Ir₄F₂₀(s), molecular crystal, P21/c symmetry, primitive-cell Z = 2, hypothetical structure with the Rh analogue as template
functional: rev-vdW-DF2
remark: the crystal's vibrations may need more k-points
lowest optical phonon frequency at q = 0: 29 cm^-1